crystal & space group & system & measured & theory & result \\
\hline
tetragonal Ba$_2$Hf$_4$O$_{12}$PbSr & I4/mmm & - & - & HSE06@PBE & calculated direct band gap 5.537 eV \\
AlGaIn2O4 & P-3m1 & - & - & MACE-MPA-0 (machine-learned potential) & atomic volume 13.0 Å³/atom \\
cubic O$_2$Zr & - & - & - & PBEsol & electron band mass 0.76 m_e \\
orthorhombic B$_6$Gd$_2$Rh$_8$Sr & Fmmm & - & - & PBE+U & lattice constant a 5.537 Å; b 9.823 Å; lattice parameter c 17.25 Å \\
HfIrO8V2 & C2/m & - & - & PBE & magnetization M 0.08 μB/atom \\
hexagonal HgTe & P6$_3$/mmc & - & HgTe (F-43m): shear modulus = 14.6 GPa (290 K, Hill average from single-crystal stiffnesses), Young's modulus = 39.4 GPa (290 K, Hill average from single-crystal stiffnesses) & optB88-vdW & electronic density of states near the Fermi level (within about 0.2 eV) 0.407 states/eV per atom; ⟨v$_F$⟩ 5.771 10⁵ m/s; isotropic shear modulus μ (Hill approximation) 9.03 GPa; E$_{VRH}$ 25.63 GPa; E − E$_{WZ}$ 84.28 meV atom⁻¹; polycrystalline transverse sound velocity 0.986 km/s \\
monoclinic GaInO$_3$ & Cm & -2.4% biaxial strain in the (010) plane, other dimensions held & - & PET-MAD-S 1.6 (machine-learned potential) & E$_{strained}$ − E$_{unstrained}$ 14.61 meV atom⁻¹; mean in-plane stress (negative in compression) -8.346 GPa \\
Sr2HfTiO6 & I4/m & -3% biaxial strain in the (001) plane & - & PBEsol & E$_{strained}$ − E$_{unstrained}$ 24.16 meV atom⁻¹; mean in-plane stress (negative in compression) -10.33 GPa \\